First-principles data

- rutile TiO2 with 1 Nd for Ti and 1 Ta for Ti in 16 formula units, lowest arrangement found, stress-free, space group Cm: GGA-PBEsol (remark: not checked against measurements; the rutile cell is partly reconstructed; the rutile cell can't hold a distortion that may lower it) lowest zone-center optical phonon (48-atom cell, no LO-TO splitting) 33 cm-1, highest zone-center optical phonon (48-atom cell, no LO-TO splitting) 822 cm-1
- SrHfO$_{3}$ perovskite with combined La_Sr and K_Sr substitution (1 and 1 per 8 f.u.), min-energy config. found, stress = 0, SG Pm: GGA-PBEsol (remark: not checked against measurements) lowest zone-center optical phonon (40-atom cell, no LO-TO splitting) 64 cm-1, highest zone-center optical phonon (40-atom cell, no LO-TO splitting) 811 cm-1
- perovskite SrTiO3 with 1 Ca for Sr and 1 Hf for Ti in 8 formula units, one quasi-random cell, stress-free, space group P1: GGA-PBEsol (remark: not checked against measurements) lowest zone-center optical phonon (40-atom cell, no LO-TO splitting) 48 cm-1, highest zone-center optical phonon (40-atom cell, no LO-TO splitting) 830 cm-1